DFT results

r2SCAN+rVV10 predicts that trimethylaluminium adsorbed on a full inhibitor layer of (dimethylamino)trimethylsilane (bound by SiMe3(NMe2) + H* → SiC3H9* + C2H7N; 2.7 per nm²) on a-Al2O3 with an OH site density of 7.2 sites/nm² (1.11 nm² surface unit cell) (remark: one patch of a glass that a learned potential made; the slab has a lower form) has a minimum Al(molecule)–O(surface) distance of 1.97 Å, an elevation of the precursor's Al above the highest non-hydrogen atom of the undisturbed layer of -1.0 Å and an adsorbate net charge from Bader analysis of 0.04 e.